Ca2SiTe2Se2 in Cmmm / mBEEF (remark: doubtful: the cell and its end members may not have kept one structure) / formation energy referenced to the Cmmm phases of Ca$_2$SiSe$_4$ and Ca$_2$SiTe$_4$ 72.25 meV/atom